Simulation summary

CH3OH* → CH3O* + H* on EtCp-precovered Ru(0001) (1.3 EtCp/nm²), surface cell area 1.59 nm² | RPBE//rev-vdW-DF2 | energy barrier for the surface reaction from the adsorbed initial state 0.86 eV | activation energy of the reverse reaction from the separately adsorbed products 0.91 eV
the reaction SiH3N(CH3)2* → SiH2N(CH3)2* + H* on Si-terminated tetragonal WSi2(112) | optB88-vdW//rev-vdW-DF2 (remark: the same calculation in rev-vdW-DF2 missed its lab check; the saddle has no imaginary mode on a rigid slab) | energy barrier for the surface reaction from the adsorbed initial state 0.41 eV | apparent activation energy relative to the gas-phase reactant -0.92 eV
MoO2F2(ads) → MoO2F(ads) + F(ads) on the Mo(321) surface | r2SCAN+rVV10//rev-vdW-DF2 (remark: the same calculation in rev-vdW-DF2 missed its lab check; it probably has a faster way to split) | energy barrier for the surface reaction from the adsorbed initial state 0.48 eV | apparent activation energy relative to the gas-phase reactant -5.39 eV
SiHN(CH3)2* → N(CH3)2* + SiH* on Si-terminated Mo5Si3(110) | r2SCAN+rVV10//rev-vdW-DF2 (remark: the same calculation in rev-vdW-DF2 missed its lab check) | energy barrier for the surface reaction from the adsorbed initial state 1.09 eV
dissociation of Al(CH3CH(CH3)O)(CH3)* into Al(CH3)* and CH3CH(CH3)O* on Al-terminated Al3Ti(110) | rev-vdW-DF2 (remark: this method missed its lab check; the saddle has no imaginary mode on a rigid slab) | energy barrier for the surface reaction from the adsorbed initial state 0.53 eV
reaction (Cp)* → cyclo[CCHCHCHCH]* + H* on Si-terminated tetragonal MoSi2(112) | rev-vdW-DF2 (remark: this method missed its lab check; the surface itself rearranges) | energy barrier for the surface reaction from the adsorbed initial state 1.48 eV
CH3C(CH2)N* → CH3CN* + CH2* on Si-terminated CoSi2(111) | rev-vdW-DF2 (remark: this method missed its lab check) | energy barrier for the surface reaction from the adsorbed initial state 1.59 eV
reaction Al(CH3)2(Cp)* → Al(CH3)2* + (Cp)* on Al-terminated RuAl(100) | RPBE//rev-vdW-DF2 | energy barrier for the surface reaction from the adsorbed initial state 0.13 eV | apparent activation energy relative to the gas-phase reactant -0.09 eV
the reaction cyclo[CH2CH2CH2CH2CH2CH2]* → cyclo[CH2CH2CH2CH2CH2CH]* + H* on Si-terminated Mo3Si(110) | rev-vdW-DF2 (remark: this method missed its lab check; the barrier may be too low, as DFT didn't follow the whole path) | energy barrier for the surface reaction from the adsorbed initial state 1.25 eV | apparent activation energy relative to the gas-phase reactant 0.72 eV
surface reaction (CH3)2NNH2_ads → N(CH3)2_ads + NH2_ads on Ir(111) with a F precoverage of 9.7 × 10¹⁴ atoms/cm², surface cell area 1.03 nm² | rev-vdW-DF2 (remark: this method missed its lab check on clean surfaces' barriers; the barrier may be too low, as DFT didn't follow the whole path) | energy barrier for the surface reaction from the adsorbed initial state 0.83 eV | activation energy of the reverse reaction from the separately adsorbed products 1.25 eV | transition-state energy relative to that on the clean surface, both referenced to the gas phase -1.34 eV
c-C5(ads) → CCCCC(ads) on Rh(111), ring-C5: a ring of bare carbon atoms | rev-vdW-DF2 (remark: this method missed its lab check) | energy barrier for the surface reaction from the adsorbed initial state 0.28 eV
reaction CNH2* → NH2* + C* on N-terminated ε-TaN(10-11) | r2SCAN+rVV10//rev-vdW-DF2 (remark: the same calculation in rev-vdW-DF2 missed its lab check) | energy barrier for the surface reaction from the adsorbed initial state 1.15 eV
reaction SiH2N(CH3)2* → N(CH3)2* + SiH2* on Si/Ti-terminated C54-TiSi2(131) (axes a < b < c) | optB88-vdW//rev-vdW-DF2 (remark: the same calculation in rev-vdW-DF2 missed its lab check) | energy barrier for the surface reaction from the adsorbed initial state 0.30 eV
the reaction CH2CHCHC* → CHCHCHC* + H* on Ni(111) | rev-vdW-DF2 (remark: this method missed its lab check) | energy barrier for the surface reaction from the adsorbed initial state 0.65 eV
*SiClF → *SiF + *Cl on the Co/Si-terminated CoSi(100) facet | RPBE//rev-vdW-DF2 (remark: the saddle has no imaginary mode on a rigid slab) | energy barrier for the surface reaction from the adsorbed initial state 0.36 eV
CHCOH(ads) → CHCO(ads) + H(ads) on the Co(0001) surface | rev-vdW-DF2 (remark: this method missed its lab check) | energy barrier for the surface reaction from the adsorbed initial state 0.94 eV | apparent activation energy relative to the gas-phase reactant -2.38 eV
*CH3CCHN(CH3)CH3 → *CH3CCN(CH3)CH3 + *H on the Al/Ni-terminated NiAl(110) facet | rev-vdW-DF2 (remark: this method missed its lab check) | energy barrier for the surface reaction from the adsorbed initial state 0.69 eV
Al(CH3CH(CH2)CH3)2* dissociation to Al(CH3CH(CH2)CH3)* + CH3CH(CH2)CH3* on the mixed Al/Ir termination of IrAl(110) | rev-vdW-DF2 (remark: this method missed its lab check) | energy barrier for the surface reaction from the adsorbed initial state 0.45 eV
decomposition step of surface-bound cyclic C(CH2CH3)(SiI2)CHCHCHCH to cyclic C(CH2CH3)(SiI)CHCHCHCH plus adsorbed I on Ni/Si-terminated NiSi(111) | optB88-vdW//rev-vdW-DF2 (remark: the same calculation in rev-vdW-DF2 missed its lab check) | energy barrier for the surface reaction from the adsorbed initial state 0.11 eV
the reaction AlH3(N(CH3)3)* → AlH3* + N(CH3)3* on Al/Sc-terminated Al3Sc(111) precovered with 16.4 Al per nm², 1.16 nm² cell | RPBE//rev-vdW-DF2 (remark: the surface itself rearranges; the layer rearranges into a lower form than its reference; only an estimate, as no saddle converged) | energy barrier for the surface reaction from the adsorbed initial state 0.55 eV | apparent activation energy relative to the gas-phase reactant 0.06 eV | transition-state energy relative to that on the clean surface, both referenced to the gas phase 0.24 eV
C2H2* dissociation to 2 CH* on the Si termination of NbSi2(10-12) | optB88-vdW//rev-vdW-DF2 (remark: the same calculation in rev-vdW-DF2 missed its lab check) | energy barrier for the surface reaction from the adsorbed initial state 0.82 eV | apparent activation energy relative to the gas-phase reactant -1.79 eV
splitting of surface-bound MoO(NH)Cl2 into surface-bound MoO(NH)Cl and one chlorine adatom on the (001) face of beta-Mo2N terminated by molybdenum and nitrogen | r2SCAN+rVV10//rev-vdW-DF2 (remark: the same calculation in rev-vdW-DF2 missed its lab check; the program warned about an electronic state; the top lies below the separated reactants or products) | energy barrier for the surface reaction from the adsorbed initial state 0.35 eV
the reaction SiClI3* → SiI3* + Cl* on Si-terminated PtSi(011) (axes b < a < c) | r2SCAN+rVV10//rev-vdW-DF2 (remark: the same calculation in rev-vdW-DF2 missed its lab check; a pose with a barely broken bond is lower; the path may rise further; it probably has a faster way to split; only an estimate, as no saddle converged) | energy barrier for the surface reaction from the adsorbed initial state 0.04 eV
reaction Al(C2H5)2(EtCp)* → Al(C2H5)(EtCp)* + C2H5* on Al/Co-terminated CoAl(110) | r2SCAN+rVV10//rev-vdW-DF2 (remark: the same calculation in rev-vdW-DF2 missed its lab check; the slab's lower magnetic state isn't used) | energy barrier for the surface reaction from the adsorbed initial state 0.03 eV | apparent activation energy relative to the gas-phase reactant -3.58 eV